Simulation summary

SrGeF (R-3m, no. 166) by HISS -> computed band gap 1.34 eV
SiN2 (Pa-3), +1% uniaxial strain along [110] by DD-RSH-CAM -> computed band gap 7.45 eV
Rb2LaScS4 (P-3m1), on the lattice of Rb2YScS4 by r²SCAN -> computed band gap 2.28 eV
Lu2AlInO6 (P21/c, no. 14) by WC -> computed band gap 3.80 eV
NbRuIrCu (Pmmm, no. 47) by HSE06 -> computed band gap 0.00 eV
InScGe2O7 (C2, no. 5), lattice parameters set to YScGe2O7 values by AM05 -> computed band gap 2.72 eV
Y2ZrO5 (Cmc21, no. 36), lattice parameters set to Bi2ZrO5 values by HSE06 -> computed band gap 4.79 eV
MgZnSe2 (R3m, no. 160), -1.2% biaxial strain parallel to (0001) by GW (G0W0@PBE) -> computed band gap 2.94 eV